Calculations on tetragonal germanium diselenide (I$\bar{4}$2d, #122) with DFT-PBE yield a bulk modulus B of 15 GPa.